Simulation summary

crystal; symmetry; method; result
Al2Sn3N4; P3m1; r²SCAN+rVV10; formation energy from the elements -0.70 eV per atom
TiWC2; P4/mmm; r²SCAN; volume 10.2 Å³/atom